MACE-MPA-0 (machine-learned potential) run on OsPAs [Pmn21] finished: Voigt–Reuss–Hill shear modulus = 132.1 GPa, polycrystalline Young's modulus (Hill) = 326.0 GPa, Poisson's ratio from the Hill-averaged bulk and shear moduli = 0.234, isotropic aggregate V_P = 6.090 km s⁻¹, polycrystalline shear wave velocity = 3.590 km s⁻¹, θ_D^el = 470.1 K
MACE-MPA-0+D3(BJ) (machine-learned potential) run on Hg3Zn3S5Se [P3m1] finished: Voigt–Reuss–Hill shear modulus = 17.86 GPa, polycrystalline Young's modulus (Hill) = 48.81 GPa, C11 = 80.64 GPa, C12 = 47.86 GPa, C13 = 44.49 GPa, C33 = 120.1 GPa